- AgBS2 (P2_1): LDA average electron effective mass 1.42 m0